Computed values

BH$_2$ adsorbed on the Ru(0001) surface with 2.5 preadsorbed acetylacetonate ligands per nm², 1.59 nm² cell, acac: acetylacetonate by rev-vdW-DF2 (remark: this method missed its lab check on clean surfaces) => reaction energy of formation from gaseous BH$_3$ and gaseous H$_2$ -1.96 eV